AlN(101̄0) with each surface Al terminated by one F and each surface N by one H, etch step *Al + *NH + HF(g) + NH3(g) → *Al-F + *NH-H + NH3(g) (HF splitting its H-F bond over Al and NH, with NH3 as the proton's relay), 0.93 nm² surface cell | HSE06-D3(BJ)//r2SCAN+rVV10 (remark: the product has a lower form) | calculated post-step slab gap (thin slab, incl. surface states, free of gaseous products): 6.04 eV | E_HOMO − E_vac of the slab (after the step, any gaseous product desorbed): -9.42 eV | lowest unoccupied eigenvalue of the reacted slab, referenced to the vacuum level, with no gas-phase products present: -3.38 eV
α-cristobalite SiO₂(101) with a single-silanol density of 4.9 nm⁻², reaction O-ZnMe* + NH3 → O-Zn(NH2)* + CH4 (co-reactant's ligand exchange; following O-H* + ZnMe2 → O-ZnMe* + CH4; the grafted Zn is bonded to one O of the surface), 1.63 nm² supercell | HSE06-D3(BJ)//r2SCAN+rVV10 | calculated E_LUMO − E_HOMO of the thin slab before the step (surface states counted): 6.36 eV | energy of the slab's highest occupied state with respect to vacuum prior to reaction: -7.76 eV | E_LUMO − E_vac of the slab before reaction: -1.40 eV | calculated E_LUMO − E_HOMO of the thin slab after the step (surface states counted, any volatile product removed): 5.33 eV | E_HOMO − E_vac of the slab after the reaction step with any gaseous product removed: -6.81 eV | vacuum-aligned lowest empty level of the slab after reaction and purge of any gaseous product: -1.48 eV
β-Si3N4(0001) with 6.0 NH2 and 6.0 NH per nm², reaction N-GaEt2* + N2H4 → N-GaEt(NHNH2)* + C2H6 (co-reactant's ligand exchange; following N-H* + GaEt3 → N-GaEt2* + C2H6; the grafted Ga is bonded to one N and one NH2 of the surface), 1.50 nm² cell | HSE06-D3(BJ)//r2SCAN+rVV10 | calculated E_LUMO − E_HOMO of the thin slab before the step (surface states counted): 4.34 eV | energy of the slab's highest occupied state with respect to vacuum prior to reaction: -5.21 eV | E_LUMO − E_vac of the slab before reaction: -0.86 eV | calculated E_LUMO − E_HOMO of the thin slab after the step (surface states counted, any volatile product removed): 4.12 eV | E_HOMO − E_vac of the slab after the reaction step with any gaseous product removed: -4.96 eV | vacuum-aligned lowest empty level of the slab after reaction and purge of any gaseous product: -0.84 eV
Ge(110), with one H on each top Ge atom, etch step (*Ge)(*GeH)2GeH + NH3(g) → (*GeH)2GeH(NH2) + *GeH (NH3 breaking the Ge-Ge back bond), 1.36 nm² cell | r2SCAN+rVV10 (remark: its k-points omit Γ, so the gap may be too wide) | calculated thin-slab energy gap before the reaction step, taking surface states into account: 2.13 eV | calculated energy gap Eg of the thin slab with its surface states after reaction, before product desorption: 2.14 eV
hydroxylated monoclinic ZrO₂ (001) with a bridging OH density of 7.5 nm⁻², reaction O-H* + WF6 → O-WF5* + HF (first ligand exchange), 1.07 nm² supercell | r2SCAN+rVV10 | calculated E_LUMO − E_HOMO of the thin slab before the step (surface states counted): 4.39 eV | calculated E_gap (thin slab, incl. surface states, TS): 3.02 eV | calculated E_LUMO − E_HOMO of the thin slab after the step (surface states counted, any volatile product removed): 3.49 eV
Ge-capped Si(001)-(2×1) surface, otherwise clean, reaction C3H7* → H* + C3H6(g) (β-hydride elimination; the group's β H atom goes to a surface Ge atom that is two bonds from its site) at the two atoms of one dimer (Ge-C3H7 and Ge-H), 2.36 nm² supercell | HSE06-D3(BJ)//r2SCAN+rVV10 (remark: a state with two lone dangling bonds may have a lower, spin-polarized form; its k-points omit Γ, so the gap may be too wide) | calculated E_LUMO − E_HOMO of the thin slab after the step (surface states counted, any volatile product removed): 1.15 eV | E_HOMO − E_vac of the slab after the reaction step with any gaseous product removed: -5.34 eV | vacuum-aligned lowest empty level of the slab after reaction and purge of any gaseous product: -4.19 eV
Si(100)(2×1) with two F atoms per dimer (one on each Si), etch step ClF(g) → Cl (on the site's own Si) + F (on a further Si and a further Si), with the surface's Si-Si parted (the first reaction of ClF near the Si-Si dimer bond of (*Si)2(*SiF)SiF), 1.18 nm² surface cell | HSE06-D3(BJ)//r2SCAN+rVV10 (remark: its k-points omit Γ, so the gap may be too wide) | calculated thin-slab energy gap before the reaction step, taking surface states into account: 1.88 eV | energy of the highest occupied state of the initial slab, referenced to vacuum: -7.12 eV | vacuum-aligned LUMO level of the starting slab: -5.24 eV | calculated electronic gap of the thin slab model at the TS geometry, counting surface states: 0.84 eV | calculated energy gap Eg of the thin slab with its surface states after reaction, before product desorption: 1.66 eV
amorphous Si₂N₂O with NH₂, OH and NH surface densities of 1.7, 3.4 and 3.4 nm⁻², respectively, etch step (*NH)2(*O)SiF + HCl(g) → (*NH)2SiClF + *OH (HCl breaking the Si-O back bond), cleaving the 1.64 Å bond of the Si initially bound to F, O, N and N at 1.59, 1.64, 1.69 and 1.71 Å, respectively, 1.18 nm² slab cell | HSE06-D3(BJ)//r2SCAN+rVV10 (remark: its edge-sharing tetrahedra may be unusually reactive; one patch of a glass that a learned potential made; one site of one small amorphous model; the surface is metastable, as it has a lower form) | calculated energy gap Eg of the thin slab with its surface states after reaction, before product desorption: 5.25 eV
fluorinated wurtzite ZnO(0001), with 5.6 bridging F per nm², etch step *ZnF2 + HF(g) → *ZnF2-F + H (on 1 O), where F is shared with Zn and Zn (HF splitting its H-F bond), 1.08 nm² cell | HSE06-D3(BJ)//r2SCAN+rVV10 (remark: the polar slab has an unscreened field) | calculated thin-slab energy gap before the reaction step, taking surface states into account: 2.91 eV | energy of the highest occupied state of the initial slab, referenced to vacuum: -7.64 eV | vacuum-aligned LUMO level of the starting slab: -4.73 eV | calculated post-step slab gap (thin slab, incl. surface states, free of gaseous products): 2.95 eV | E_HOMO − E_vac of the slab (after the step, any gaseous product desorbed): -7.78 eV | lowest unoccupied eigenvalue of the reacted slab, referenced to the vacuum level, with no gas-phase products present: -4.83 eV
1 ML H on diamond(111), i.e. one H atom per top-layer C atom, etch step (*C)3CH + H2O(g) → (*C)2CH(OH) + *CH (H2O breaking the C-C back bond), 0.88 nm² surface cell | HSE06-D3(BJ)//r2SCAN+rVV10 (remark: its k-points omit Γ, so the gap may be too wide) | calculated thin-slab energy gap before the reaction step, taking surface states into account: 3.75 eV | energy of the highest occupied state of the initial slab, referenced to vacuum: -4.41 eV | vacuum-aligned LUMO level of the starting slab: -0.66 eV | calculated electronic gap of the thin slab model at the TS geometry, counting surface states: 3.39 eV | calculated energy gap Eg of the thin slab with its surface states after reaction, before product desorption: 3.80 eV
hydroxylated Al₂O₃(0001) of the α phase, with 15.3 bridging OH groups per nm², reaction O-SiHCl2* + H2O → O-SiHCl(OH)* + HCl (co-reactant's ligand exchange; following O-H* + SiHCl3 → O-SiHCl2* + HCl; the grafted Si is bonded to one O of the surface), 1.37 nm² supercell | HSE06-D3(BJ)//r2SCAN+rVV10 | calculated E_LUMO − E_HOMO of the thin slab before the step (surface states counted): 6.11 eV | energy of the slab's highest occupied state with respect to vacuum prior to reaction: -7.08 eV | E_LUMO − E_vac of the slab before reaction: -0.97 eV | calculated E_LUMO − E_HOMO of the thin slab after the step (surface states counted, any volatile product removed): 6.08 eV | E_HOMO − E_vac of the slab after the reaction step with any gaseous product removed: -7.19 eV | vacuum-aligned lowest empty level of the slab after reaction and purge of any gaseous product: -1.10 eV
AlAs(110) slab, otherwise clean, reaction Cl* + H* → HCl(g) (recombinative desorption) at two bonded surface atoms (Al-Cl and As-H), 1.36 nm² supercell | HSE06-D3(BJ)//r2SCAN+rVV10 (remark: its k-points omit Γ, so the gap may be too wide) | calculated E_LUMO − E_HOMO of the thin slab before the step (surface states counted): 2.27 eV | energy of the slab's highest occupied state with respect to vacuum prior to reaction: -6.17 eV | E_LUMO − E_vac of the slab before reaction: -3.89 eV | calculated E_gap (thin slab, incl. surface states, TS): 2.26 eV | calculated E_LUMO − E_HOMO of the thin slab after the step (surface states counted, any volatile product removed): 2.20 eV | E_HOMO − E_vac of the slab after the reaction step with any gaseous product removed: -6.00 eV